{"compound": "InGaZnO4 (amorphous)", "system": "O atom (bonded to 3 In and 1 Ga; 3.75 Å from the defect) at an O vacancy (charge +2; the missing O was bonded to 2 In, 1 Ga and 1 Zn; nearest metals Ga at 2.2 Å, Zn at 2.4 Å, In at 2.4 Å, In at 3.0 Å and Zn at 3.4 Å)", "method": "LAK on r2SCAN geometries", "remark": "such values missed their lab check; a learned potential made the glass", "NQCC C_Q for ¹⁷O [MHz]": -2.55}